Simulation summary

We ran DFT-PBEsol on HfZrN₂ [C2/m, No. 12] and found that its formation enthalpy is -1.98 eV per atom.
When Al₆P₅As [Cm, No. 8] is calculated with r²SCAN+D3(BJ) (remark: doubtful: it includes the strain energy of another functional's geometry), the formation enthalpy is -0.71 eV per atom.